Task: estimate the SCAN result for MoReTe<sub>4</sub> [P-6m2].
Answer: total magnetic moment per atom 0.1 μB per atom

Task: estimate the PBE+U result for TiVO4 [I-4m2] (+1% uniaxial strain along [001]).
Answer: total magnetic moment per atom 0.2 μB per atom

Q: What does PBEsol give for Al<sub>2</sub>CoCu [P4/mmm]?
A: The total magnetic moment per atom is 0.1 μB per atom.

Q: What does PBE give for FePtNi<sub>6</sub> [P4/mmm]?
A: The total magnetic moment per atom is 0.9 μB per atom.

Task: estimate the LDA result for CuIn<sub>2</sub>Al<sub>3</sub>O<sub>8</sub> [Cm] (under biaxial strain of +1.6% in the (001) plane, other dimensions fixed).
Answer: total magnetic moment per atom 0.0 μB per atom

Task: estimate the SCAN result for Mg<sub>7</sub>Ti [P-6m2] ((0001) plane strained biaxially by +1.5%).
Answer: total magnetic moment per atom 0.2 μB per atom

Task: estimate the PBE+U result for Mn<sub>2</sub>Fe<sub>2</sub>V<sub>2</sub>O<sub>9</sub> [P-3c1].
Answer: total magnetic moment per atom 0.0 μB per atom

Task: estimate the PBE result for KNaNiF<sub>4</sub> [Fmm2] ((001) plane strained biaxially by -1.5%).
Answer: total magnetic moment per atom 0.0 μB per atom

Task: estimate the LDA result for ordered MnTe<sub>0.75</sub>Se<sub>0.25</sub> [Pm-3m] (in the Ca<sub>4</sub>Te<sub>3</sub>Se lattice).
Answer: total magnetic moment per atom 2.5 μB per atom

Q: What does PW91 give for Ni2Ge [P63/mmc] (on the lattice of Ni2Si)?
A: The total magnetic moment per atom is 0.0 μB per atom.

Task: estimate the PBE result for NiMn [R-3m] (remark: doubtful).
Answer: total magnetic moment per atom 0.5 μB per atom

Q: What does PBE give for PdCo3 [R-3m]?
A: The total magnetic moment per atom is 1.3 μB per atom.